When Sr2TiSnO6 (space group P4/mmm) is calculated with rigid-ion Morse (force field), the mean atomic volume is 12.8 Å³ per atom.